the reaction NiF* → Ni* + F* on Si-terminated NiSi2(111); rev-vdW-DF2 (remark: the saddle is mainly another motion than the bond's breaking); Ni-F distance in the transition state (breaking bond) 1.83 Å; magnitude of the transition state's imaginary frequency (rigid slab) 51 cm-1; net Bader charge on the adsorbate in the transition state -0.57 e; zero-point correction to the forward barrier 0.00 eV